Q: What does HSE06+rVV10 on r2SCAN+rVV10 geometries give for a single Re adatom on freestanding 1H-MoS₂ monolayer with a vertical O_S + O_S substitutional pair (remark: not checked against measurements; a trap on the path costs more to leave)?
A: The barrier to cross the sheet from its landing position is 1.56 eV.

Task: estimate the HSE06+rVV10 on r2SCAN+rVV10 geometries result for one Nb atom on free-standing monolayer 1H-WSe2 with two neighbouring Se vacancies in the upper face (remark: not checked against measurements; the top is a crossing of two electronic states; from below, a trap on the path costs more to leave; leaving the opening costs more).
Answer: activation energy for passing through the sheet from above, starting from the landing site 4.01 eV and crossing barrier from the lower face to the upper face, with the landed adatom as initial state 0.05 eV

Q: What does rev-vdW-DF2 on r2SCAN+rVV10 geometries give for Ca adatom on a free-standing 1T-HfSe₂ monolayer containing a single top-layer Se vacancy (remark: not checked against measurements; may not be converged)?
A: The activation energy for passing through the sheet from above, starting from the landing site is 2.80 eV and the crossing barrier from the lower face to the upper face, with the landed adatom as initial state is 2.69 eV.

Task: estimate the rev-vdW-DF2 on r2SCAN+rVV10 geometries result for one Cl atom on free-standing monolayer 1H-MoS2 with O in place of one S of the upper face (remark: r2SCAN+rVV10 missed the one such barrier measured; bonds of the sheet break open; new bonds form within the sheet; the atom probably desorbs more easily than it passes; partly strain, at r2SCAN+rVV10's lattice constant).
Answer: top-to-bottom penetration barrier from the landing site 6.95 eV and below-to-above crossing barrier from the landing site 6.94 eV

Q: What does RPBE on r2SCAN+rVV10 geometries give for one Ta atom on free-standing pristine monolayer 1H-WSe2, at 2% biaxial tension (remark: not checked against measurements; the top is a crossing of two electronic states; a trap on the path costs more to leave; assumes that the spin changes freely)?
A: The barrier to cross the sheet from its landing position is 0.30 eV.

Q: What does RPBE on r2SCAN+rVV10 geometries give for one Cd atom on free-standing monolayer 1T-HfS2 with one S vacancy in the upper face (remark: not checked against measurements)?
A: The activation energy for passing through the sheet from above, starting from the landing site is 3.86 eV and the crossing barrier from the lower face to the upper face, with the landed adatom as initial state is 3.35 eV.

Q: What does r2SCAN+rVV10 give for Sr adatom on a free-standing 1T-PtSe₂ monolayer containing a single top-layer Se vacancy (remark: not checked against measurements)?
A: The activation energy for passing through the sheet from above, starting from the landing site is 2.74 eV and the crossing barrier from the lower face to the upper face, with the landed adatom as initial state is 2.16 eV.

Q: What does r2SCAN+rVV10 give for one Sr atom on free-standing monolayer 1H-MoS2 with three empty S columns about one ring (remark: not checked against measurements)?
A: The barrier to cross the sheet from its landing position is 4.69 eV.

Task: estimate the rev-vdW-DF2 on r2SCAN+rVV10 geometries result for one Ta atom on free-standing pristine monolayer h-BN, at 4% biaxial tension (remark: not checked against measurements; assumes that the spin changes freely).
Answer: barrier to cross the sheet from its landing position 2.82 eV

Q: What does HSE06+rVV10 on r2SCAN+rVV10 geometries give for one zirconium atom on an unsupported, defect-free monolayer of 1T-HfSe₂ (remark: not checked against measurements; assumes that the spin changes freely)?
A: The barrier to cross the sheet from its landing position is 2.14 eV.

Q: What does RPBE on r2SCAN+rVV10 geometries give for one Y atom on free-standing monolayer 1H-MoS2 with Re in place of one Mo (remark: not checked against measurements; a trap on the path costs more to leave)?
A: The barrier to cross the sheet from its landing position is 3.96 eV.

Q: What does r2SCAN+rVV10 give for one gold atom on an unsupported, defect-free monolayer of 1T-PtSe₂ (remark: not checked against measurements; may not be converged)?
A: The barrier to cross the sheet from its landing position is 1.94 eV.

Task: estimate the r2SCAN+rVV10 result for one zirconium atom on an unsupported 1T-PtS₂ monolayer with two sulfur vacancies, one on each side, at the closest possible distance (remark: not checked against measurements; may not be converged; the empty opening is metastable; a trap on the path costs more to leave; leaving the opening costs more).
Answer: barrier to cross the sheet from its landing position 0.16 eV